Simulation summary

At the DFT-HSE06 level, KMn2Cl7 (potassium manganese chloride) [Cmmm] (remark: not the ground state) shows a conduction-band effective mass of 0.62 m_e.
At the DFT-HSE06 level, NaAu3ZrTe4 (sodium gold zirconium telluride) [P-42m] shows a conduction-band effective mass of 0.57 m_e.
At the DFT-PBEsol level, TlAlO2 (thallium aluminum oxide) [Ima2] shows a conduction-band effective mass of 0.51 m_e.
At the AM05 level, anti-Ruddlesden–Popper Bi2Ca4O (+3% isotropic strain within the (100) plane) shows a conduction-band effective mass of 0.20 m_e.
At the GLLB-SC level, MgCdZnSe3 (magnesium cadmium zinc selenide) [P63mc] shows a conduction-band effective mass of 0.14 m_e.
According to DFT-PBEsol, Cs2HgSe2 [C2/m] (on the lattice of Cs2HgPo2) (remark: doubtful: a control may not isolate what it is meant to, or may not be quite as described) has a conduction-band effective mass of 0.40 m_e.
According to WC, Hg2Pb2SeTe3 [P-4m2] (remark: doubtful) has a conduction-band effective mass of 0.92 m_e.
According to DFT-HSE06, In4KRb3P4H4 [R3m] has a conduction-band effective mass of 0.16 m_e.
According to DFT-HSE06, La2LuScO6 (lanthanum lutetium scandium oxide) [P-6m2] has a conduction-band effective mass of 0.51 m_e.
According to DFT (LDA), CsCdCoH6 (cesium cadmium cobalt hydride) [P312] (under an applied pressure of 6 GPa) has a conduction-band effective mass of 0.90 m_e.
At the DFT-r2SCAN level, ZnZrO3 [I4/mcm] shows a conduction-band effective mass of 0.28 m_e.
At the DFT-r2SCAN level, TiCs2Cl4IBr [I4mm] (remark: doubtful) shows a conduction-band effective mass of 2.73 m_e.